Simulation summary

Ag₂ZnGeTe₄ [I4̄, no. 82], Ge-site Mn by the study of a defect (r²SCAN+rVV10, along one configuration coordinate) => full width at half height of the defect luminescence band at 300 K 0.12 eV
Li₂O [Pnma, no. 62], O-site As by the study of a defect (r²SCAN, along one configuration coordinate) => full width at half height of the defect luminescence band at 300 K 0.70 eV, defect Huang-Rhys factor S 14.5
Sc2O3 [R-3c], P on O's site by the study of a defect (r²SCAN, along one configuration coordinate) => full width at half height of the defect luminescence band at 300 K 0.57 eV, defect Huang-Rhys factor S 12.1
MgCd₃Te₄ [Amm2, no. 38], Cd-site Cu by the study of a defect (r²SCAN+rVV10, along one configuration coordinate) => full width at half height of the defect luminescence band at 300 K 0.20 eV
polar orthorhombic ZrO₂, Zr-site La by the study of a defect (r²SCAN, along one configuration coordinate) => full width at half height of the defect luminescence band at 300 K 0.73 eV, defect Huang-Rhys factor S 17.8
MgCd₃S₄ [P4̄3m, no. 215], S-site As by the study of a defect (r²SCAN+rVV10, along one configuration coordinate) => full width at half height of the defect luminescence band at 300 K 0.36 eV, defect Huang-Rhys factor S 16.2
Mg₄CdSe₅ [P3m1, no. 156], Se-site As by the study of a defect (r²SCAN+rVV10, along one configuration coordinate) => full width at half height of the defect luminescence band at 300 K 0.36 eV, defect Huang-Rhys factor S 13.6
Mg₄TeSe₂S [P4̄m2, no. 115], Se-site P by the study of a defect (r²SCAN+rVV10, along one configuration coordinate) => full width at half height of the defect luminescence band at 300 K 0.42 eV, defect Huang-Rhys factor S 16.3
SnV₄O₁₂ [C2, no. 5], vanadium-site Cr by the study of a defect (r²SCAN, along one configuration coordinate) => full width at half height of the defect luminescence band at 300 K 0.69 eV, defect Huang-Rhys factor S 9.4
Ba₃Te₂O₉ [P6₃/mmc, no. 194], Ba-site K by the study of a defect (r²SCAN, along one configuration coordinate) => full width at half height of the defect luminescence band at 300 K 0.68 eV, defect Huang-Rhys factor S 22.9
Be₂Si₂As₃P [C2, no. 5], Si-site Cr by the study of a defect (r²SCAN, along one configuration coordinate) => full width at half height of the defect luminescence band at 300 K 0.23 eV, defect Huang-Rhys factor S 5.4
Pb₅Zr₃Ti₂O₁₅ [Cm, no. 8], O-site C by the study of a defect (r²SCAN, along one configuration coordinate) => full width at half height of the defect luminescence band at 300 K 0.54 eV, defect Huang-Rhys factor S 15.5
Cu2InAlTe4 [I-4], V on Cu's site by the study of a defect (r²SCAN+rVV10, along one configuration coordinate) => full width at half height of the defect luminescence band at 300 K 0.24 eV, defect Huang-Rhys factor S 14.8
MgHgSi₂As₄ [I4̄, no. 82], Si-site Mn by the study of a defect (r²SCAN, along one configuration coordinate) => full width at half height of the defect luminescence band at 300 K 0.29 eV, defect Huang-Rhys factor S 12.3
α-Si₃N₄ [P31c, no. 159], Si-site B by the study of a defect (r²SCAN, along one configuration coordinate) => full width at half height of the defect luminescence band at 300 K 0.65 eV, defect Huang-Rhys factor S 8.1
chalcopyrite AgInS2 [I-42d], Cr on Ag's site by the study of a defect (r²SCAN, along one configuration coordinate) => full width at half height of the defect luminescence band at 300 K 0.24 eV, defect Huang-Rhys factor S 7.9
Cu2Al2Se3S [C2], V on Al's site by the study of a defect (r²SCAN, along one configuration coordinate) => full width at half height of the defect luminescence band at 300 K 0.31 eV, defect Huang-Rhys factor S 11.4
GeSe₂ [Fdd2, no. 43], Se-site As by the study of a defect (r²SCAN+rVV10, along one configuration coordinate) => full width at half height of the defect luminescence band at 300 K 0.30 eV, defect Huang-Rhys factor S 9.4
Cu₂CdGeTe₃Se [Cm, no. 8], Cu-site Cr by the study of a defect (r²SCAN+rVV10, along one configuration coordinate) => full width at half height of the defect luminescence band at 300 K 0.13 eV
Mg2HgSe3 [Cc], Na on Hg's site by the study of a defect (r²SCAN+rVV10, along one configuration coordinate) => full width at half height of the defect luminescence band at 300 K 0.41 eV, defect Huang-Rhys factor S 23.0
CdInPS [R3m, no. 160], In-site Ni by the study of a defect (r²SCAN+rVV10, along one configuration coordinate) => full width at half height of the defect luminescence band at 300 K 0.26 eV, defect Huang-Rhys factor S 8.5
Mg₂SnGeP₄ [I4̄, no. 82], Sn-site Co by the study of a defect (r²SCAN, along one configuration coordinate) => full width at half height of the defect luminescence band at 300 K 0.21 eV, defect Huang-Rhys factor S 3.4
Ag₂HgGeTe₂S₂ [C2, no. 5], S-site As by the study of a defect (r²SCAN+rVV10, along one configuration coordinate) => full width at half height of the defect luminescence band at 300 K 0.23 eV, defect Huang-Rhys factor S 16.5
2H-AlN, N-site Ge by the study of a defect (r²SCAN, along one configuration coordinate) => full width at half height of the defect luminescence band at 300 K 0.57 eV, defect Huang-Rhys factor S 8.8
Sn₅W₈O₂₂ [P6₃/m, no. 176], W-site Mo by the study of a defect (r²SCAN, along one configuration coordinate) => full width at half height of the defect luminescence band at 300 K 0.46 eV, defect Huang-Rhys factor S 7.0
Ag2MgSiTe4 [I-42m], Fe on Si's site by the study of a defect (r²SCAN+rVV10, along one configuration coordinate) => full width at half height of the defect luminescence band at 300 K 0.13 eV
Zr₃TiO₈ [I4̄2m, no. 121], Ti-site Pb by the study of a defect (r²SCAN, along one configuration coordinate) => full width at half height of the defect luminescence band at 300 K 0.62 eV, defect Huang-Rhys factor S 17.2
LiNb₃O₈ [P2₁/c, no. 14], O-site N by the study of a defect (r²SCAN, along one configuration coordinate) => full width at half height of the defect luminescence band at 300 K 0.70 eV, defect Huang-Rhys factor S 17.1
β-V2O5 [P21/m], Co on V's site by the study of a defect (r²SCAN+rVV10, along one configuration coordinate) => full width at half height of the defect luminescence band at 300 K 0.52 eV, defect Huang-Rhys factor S 16.5
Pb₃ZrTi₂O₉ [Pmm2, no. 25], Zr-site Sb by the study of a defect (r²SCAN, along one configuration coordinate) => full width at half height of the defect luminescence band at 300 K 0.51 eV, defect Huang-Rhys factor S 7.4
Li₃PaS₄ [P2/c, no. 13], Pa-site Th by the study of a defect (r²SCAN, along one configuration coordinate) => full width at half height of the defect luminescence band at 300 K 0.49 eV, defect Huang-Rhys factor S 21.6
Sb₈Se₉S₃ [P1̄, no. 2], Sb-site vanadium by the study of a defect (r²SCAN+rVV10, along one configuration coordinate) => full width at half height of the defect luminescence band at 300 K 0.38 eV, defect Huang-Rhys factor S 14.4